{"formula": "MIM structure with a monoclinic HfO2(010) dielectric, TiN(001) electrodes and 3.7 × 10¹⁴ cm⁻² of excess O", "case": "Hf atom (bonded to 6 O at 2.06 to 2.19 Å; 2.6 Å from the defect's centre; 2.9 Å into the monoclinic HfO2(010) from the electrode's outer plane) at interstitial H (2.2 Å into the monoclinic HfO2(010) from the electrode's outer plane) in a stack", "xc": "r2SCAN ΔSCF", "remark": "atoms' shifts narrowly missed their lab check; one small model of the interface; the frozen core made Hf's shifts 21% too large in test molecules", "Hf 4f CLS vs. the same atom with the defect absent [eV]": 0.35}
{"formula": "monoclinic hafnium dioxide", "case": "H interstitial (H_i), charge -1, atom: Hf with 1 H at 1.99 Å and 7 O at 2.05 to 2.31 Å, 2.0 Å from the defect", "xc": "HSE06 ΔSCF on r2SCAN geometries", "remark": "such values missed their lab check, which had only other elements; the frozen core may make Hf's shifts 10 to 20% too large", "binding-energy shift of the Hf 4f photoemission peak from its position in the defect-free material [eV]": -0.56}
{"formula": "amorphous HfO2 on amorphous Al2O3", "case": "Hf atom (bonded to 6 O at 2.02 to 2.54 Å; 2.1 Å from the defect's centre; 4.7 Å into the amorphous HfO2 from the interface) at an O vacancy (charge +1; spin moment 1 μB; 3.1 Å into the amorphous HfO2 from the interface) in a stack", "xc": "HSE06 ΔSCF", "remark": "atoms' shifts narrowly missed their lab check; one small model of the interface; the mean of any spin-split line; includes a move of the unpaired electrons, which photoemission may not show; the frozen core made Hf's shifts 21% too large in test molecules", "Hf 4f CLS vs. the same atom with the defect absent [eV]": 0.29}
{"formula": "HZO (HfZrO4)", "sg": "Pc", "case": "H–H defect pair (H_i–H_i), polar orthorhombic phase, Hf and Zr in alternate (001) planes, charge 0, atom: Hf with 7 O at 2.08 to 2.26 Å and 1 H at 2.43 Å, 2.4 Å from the defect", "xc": "PBEsol ΔSCF on r2SCAN geometries", "remark": "such values missed their lab check, which had only other elements; the frozen core may make Hf's shifts 10 to 20% too large", "binding-energy shift of the Hf 4f photoemission peak from its position in the defect-free material [eV]": 0.13}